Calculated properties

Crystal & Space group & System & Theory & Remark & Relative energy vs. FM start [meV per V atom] \\
\hline
CsVSe$_{2}$ & C2/c, no. 15 & spins alternating (110) planes & mBEEF & doubtful: it includes the strain energy of another functional's geometry & 64.48 \\
VPtS$_{3}$Se & P3m1, no. 156 & spins alternating (10-10) planes & TM & doubtful: it includes the strain energy of another functional's geometry & 50.48 \\
VPt$_{2}$SSe$_{5}$ & P3m1, no. 156 & spins alternating (10-10) planes & r2SCAN+rVV10 & doubtful: it includes the strain energy of another functional's geometry & 41.76 \\
In$_{2}$VF$_{6}$ & C2/m, no. 12 & spins alternating (010) planes & r²SCAN & doubtful: it includes the strain energy of another functional's geometry & -16.65 \\
BaAu2VSe4 & I222 & no spin & HSE & doubtful: it includes the strain energy of another functional's geometry & 855.9 \\
vanadium diselenide (VSe$_{2}$) & P-3m1, no. 164 & no spin & MS-PBEl & doubtful: it includes the strain energy of another functional's geometry & 102.0 \\
VHfS$_{4}$ & I-4, no. 82 & spins alternating (110) planes & MS-B86bl & doubtful: it includes the strain energy of another functional's geometry & 17.18 \\
PbVO$_{3}$ & P2$_{1}$/m, no. 11 & spins alternating (010) planes & PBEsol+SOC & doubtful: it includes the strain energy of another functional's geometry & 19.48 \\
PbVS$_{3}$ & Cmc2$_{1}$, no. 36 & spins alternating (100) planes & DFT-LDA & doubtful: it includes the strain energy of another functional's geometry & -4.90 \\
MgVO$_{3}$ & R-3, no. 148 & spins alternating (10-10) planes & r2SCAN-L & doubtful: it includes the strain energy of another functional's geometry & -68.21 \\
ZrVSi$_{2}$O$_{7}$ & C2, no. 5 & no spin & optB88-vdW & doubtful: it includes the strain energy of another functional's geometry & 1164 \\
V$_{2}$Pt$_{2}$S$_{6}$TeSe & P1, no. 1 & spins alternating (001) planes & r²SCAN & doubtful: it includes the strain energy of another functional's geometry & 70.59 \\
Ta5VPt2 & P-4m2 & spins alternating (100) planes & TM & doubtful: it includes the strain energy of another functional's geometry & 20.93 \\
stibivanite-2M (Sb$_{2}$VO$_{5}$) & - & no spin & LAK & doubtful: it includes the strain energy of another functional's geometry & 594.6 \\
ZnV$_{2}$O$_{4}$ & R3m, no. 160 & no spin & MS1 & doubtful: it includes the strain energy of another functional's geometry & 325.7 \\
VPt$_{2}$S$_{2}$Se$_{4}$ & P3m1, no. 156 & no spin & DFT-LDA & doubtful: it includes the strain energy of another functional's geometry & 105.7 \\
D022 VPt3 & I4/mmm & spins alternating (101) planes & TM & doubtful: it includes the strain energy of another functional's geometry & 14.86 \\